Calculated properties

compound	space group	case	functional	remark	net spin moment of the cell [μB]	largest spin moment on one atom [μB]
Mg3IrO6	R-3	Os substituting for Ir (site 2 of 2), 1 in 4	vdW-DF-C09	not the ground state; doubtful: the moment doesn't fit the electron count, so bands are partly filled on this k-mesh	4.271	1.110
Sr₂MnGe₂OS₆	P4̄2₁m, #113	indium-on-germanium substitution, 1 in 8	GGA-PBEsol	not the ground state	19	3.965